PBE0-D3(BJ) predicts that gaseous TaF5 (10 Pa in 100 Pa of N2) (remark: not checked against measurements) has a log10 of the equilibrium fraction of formula units that are monomers (100 °C) of -0.2, a log10 of the equilibrium fraction of formula units that are monomers (200 °C) of 0.0, a log10 of the equilibrium fraction of formula units that are monomers (300 °C) of 0.0 and a log10 of the equilibrium fraction of formula units that are monomers (400 °C) of 0.0.